DFT results

Within MS0, CaMgLa2 (Pmm2) is found to have a mean atomic volume of 34.2 A^3/atom.

Cu5Sn (C2) was studied in GGA-PBEsol, where its mean atomic volume equals 13.0 A^3/atom.